Computed values

compound & space group & method & bulk modulus [GPa] \\
\hline
cubic V6RhCu & Pm-3, No. 200 & r²SCAN & 215 \\
C3H9N3O3 & P-1 & r2SCAN+rVV10 & 16 \\
trigonal Ti3ZnCN & P-3m1, No. 164 & r²SCAN & 164 \\
orthorhombic Fe5Pd6Pt & Immm, No. 71 & r²SCAN & 185 \\
tetragonal Au6ZnIn & P4/mmm, No. 123 & r²SCAN & 135 \\
monoclinic C12H18O4 & Cc, No. 9 & r2SCAN+rVV10 & 12 \\
Mg4Ga5Al2 & P2/m & r²SCAN & 59 \\
orthorhombic Ni6ZnAl5 & Cmmm, No. 65 & r²SCAN & 175 \\